amorphous Si3N4 with surface densities of 4.3 NH2 and 4.3 NH per nm², reaction Ru(tmm)(CO)3 → Ru(tmm)(CO)2* + CO (Ru(tmm)(CO)3 = tricarbonyl(trimethylenemethane)ruthenium) at a full inhibitor layer of 1,2,4-triazole (bound by triazole + NH2* → C2H2N3* + NH3; 3.4 per nm²), less one molecule per cell,, A = 1.16 nm² per cell by r2SCAN+rVV10 (remark: one patch of a glass that a learned potential made; the slab has a lower form) -> d_TS(Ru–N), reacting atoms 3.05 Å, d_TS(Ru–C), reacting atoms 3.11 Å
amorphous SiO2 with 4.1 OH per nm², reaction [C4H12NSi]* + Ru(dmbd)(CO)3 → [C4H12NSi]Ru(dmbd)(CO)2* + CO (Ru(dmbd)(CO)3 = tricarbonyl(2,3-dimethylbutadiene)ruthenium) at a full inhibitor layer of bis(dimethylamino)dimethylsilane (bound by SiMe2(NMe2)2 + H* → SiC4H12N* + C2H7N; 2.1 per nm²), less one molecule per cell,, 1.45 nm² cell by r2SCAN+rVV10 (remark: an unconfirmed saddle; one patch of a glass that a learned potential made; the reference layer relaxed to a lower form; the slab has a lower form) -> d_TS(Ru–N), reacting atoms 2.79 Å, d_TS(Ru–C), reacting atoms 2.56 Å